Fm-3m GeTe(111) on R-3m Sb2Te2Se(0001)
functional: r2SCAN+rVV10
interface separation energy: 0.461 J/m^2
shortest nearest-neighbour distance across the interface: 3.19 Å
interface dipole (ID): 0.242 eV

P63/mmc Mo2GaC(0001) on Ibam SiS2(100), fit 2
functional: r2SCAN+rVV10
remark: this method failed a lab check: work of separation
interface separation energy: 2.16 J/m^2

Fm-3m HfO2(111) on P63mc CuI(10-10)
functional: r2SCAN+rVV10
interface separation energy: 0.307 J/m^2
shortest nearest-neighbour distance across the interface: 1.96 Å
interface dipole (ID): -0.609 eV

F-43m InAs(100) on P63cm YInO3(10-10)
functional: r2SCAN+rVV10
interface separation energy: 1.20 J/m^2
shortest nearest-neighbour distance across the interface: 2.12 Å
interface dipole (ID): 1.03 eV

tetragonal tin(101)/cubic Ba3SnO(111) stack
functional: r2SCAN+rVV10
interface separation energy: 1.44 J/m^2
shortest nearest-neighbour distance across the interface: 3.05 Å
work function of Sn minus that of Ba3SnO: 1.80 eV

rhombohedral germanium telluride (11-20)/cubic rubidium chloride (100) stack
functional: r2SCAN+rVV10
interface separation energy: 0.196 J/m^2
shortest nearest-neighbour distance across the interface: 3.47 Å
interface dipole (ID): 0.184 eV

I4/mcm TiSb2(101) on C2/c Cu6Sn5(001)
functional: r2SCAN+rVV10
interface separation energy: 1.56 J/m^2
shortest nearest-neighbour distance across the interface: 2.52 Å
work function of TiSb2 minus that of Cu6Sn5: -0.201 eV

rock-salt lithium fluoride (100)/cubic magnesium sulfide (100) stack, coincidence cell 2
functional: r2SCAN+rVV10
interface separation energy: 0.318 J/m^2
shortest nearest-neighbour distance across the interface: 2.09 Å
interface dipole (ID): -1.62 eV

tetragonal zinc tin arsenide (110)/cubic gallium antimonide (110) stack
functional: r2SCAN+rVV10
interface separation energy: 1.45 J/m^2
shortest nearest-neighbour distance across the interface: 2.45 Å
interface dipole (ID): 0.168 eV

monoclinic xenon tetrafluoride (11-1)/tetragonal praseodymium oxyiodide (001) stack
functional: r2SCAN+rVV10
interface separation energy: 0.150 J/m^2
shortest nearest-neighbour distance across the interface: 3.14 Å
interface dipole (ID): 0.0255 eV

fcc aluminum(110)/wurtz-kesterite Ag2ZnSiS4(010) stack
functional: r2SCAN+rVV10
remark: this method failed a lab check: work of separation
interface separation energy: 0.781 J/m^2

tetragonal TiAlN2(001) [rock salt (100)]/cation-ordered rock-salt lithium orthoniobate (100) stack
functional: r2SCAN+rVV10
remark: this method failed a lab check: work of separation
interface separation energy: 2.90 J/m^2

hexagonal tantalum diboride (0001)/hexagonal molybdenum ditelluride (0001) stack
functional: r2SCAN+rVV10
remark: this method failed a lab check: work of separation
interface separation energy: 1.55 J/m^2

cubic tantalum nitride (100)/tetragonal Cr5B3(112) stack
functional: r2SCAN+rVV10
interface separation energy: 4.16 J/m^2
shortest nearest-neighbour distance across the interface: 1.93 Å
work function of TaN minus that of Cr5B3: -2.00 eV

rhombohedral Bi4Se3(0001)/rhombohedral molybdenum disulfide (0001) stack
functional: r2SCAN+rVV10
remark: this method failed a lab check: work of separation
interface separation energy: 0.303 J/m^2

tetragonal SmSF(001)/PbFCl-type lanthanum fluorosulfide (001) stack
functional: r2SCAN+rVV10
interface separation energy: 1.68 J/m^2
shortest nearest-neighbour distance across the interface: 2.83 Å
interface dipole (ID): 0.388 eV